| Formula | Space group | Functional | Nearest neighbours (Ba–Te) [Å] | Nearest neighbours (Ba–Bi) [Å] |
|---|---|---|---|---|
| Ba7 Bi1 Te5 | Cmcm | r2SCAN+rVV10 | 3.43 | 3.56 |